Computed values

MACE-MPA-0 (machine-learned potential) predicts that rock salt gallium monotelluride (space group Fm3̄m, #225) (+1.5% uniaxial strain along [001]) has an energy difference ΔE with respect to the unstrained lattice of 1.245 meV/atom and a uniaxial normal stress (compression negative) of 0.991 GPa.
EAM (force field) gives Co₂PtNi intermetallic (space group P4/mmm, #123) (-2.4% biaxial strain in the (001) plane, other dimensions held) an energy difference ΔE with respect to the unstrained lattice of 18.66 meV/atom and an average of the two in-plane principal stresses (tension taken as positive) of -11.30 GPa.